r2SCAN meta-GGA predicts that the strontium gold aluminum oxide Sr$_3$Au$_2$Al$_2$O$_5$ in I2$_1$3, No. 199 has a compression modulus of 83 GPa.